First-principles data

compound, symmetry, system, theory, "defect formation energy (DFE) with EF at the center of the band gap, under defect-favoring growth conditions [eV]"
Sc₂ZnO₄, Fd3̄m, N_{O} defect, "the study of a defect (r2SCAN, against HSE06's band edges)", 2.78
AlScTe₃, Cmc2₁, Hᵢ defect, "the study of a defect (r2SCAN+rVV10, against HSE06's band edges)", 1.46
Al4AsP3, P3m1, interstitial H, "the study of a defect (r2SCAN+rVV10, against HSE06's band edges)", 1.98
Li7Ag5Sc4Sn4O20, C2/m, Pd on Ag's site, "the study of a defect (r2SCAN+rVV10, against HSE06's band edges)", 1.38
BaSi₃O₇, P2₁, Hᵢ defect, "the study of a defect (r2SCAN, against HSE06's band edges)", 0.65
BeCd₃Te₄, I4̄2m, Hᵢ defect, "the study of a defect (r2SCAN+rVV10, against HSE06's band edges)", 1.89
ordered SiTe₁.₅Se₀.₅, I4̄, Sb_{Te} defect, "the study of a defect (r2SCAN, against HSE06's band edges)", 1.52
ThPt₂O₄, I4₁/a, N_{O} defect, "the study of a defect (r2SCAN, against HSE06's band edges)", 2.02
Li2Ca2MgSn2Te6, R3m, interstitial H, "the study of a defect (r2SCAN+rVV10, against HSE06's band edges)", 1.46
In₂SiTe, I4̄2d, Hᵢ defect, "the study of a defect (r2SCAN, against HSE06's band edges)", 1.25
MgAgSeI, Pca2₁, Li_{Mg} defect, "the study of a defect (r2SCAN+rVV10, against HSE06's band edges, with one trapped carrier's self-interaction removed)", 0.47
CuSiB₆, Cmce, Ni_{Cu} defect, "the study of a defect (r2SCAN, against HSE06's band edges)", 1.12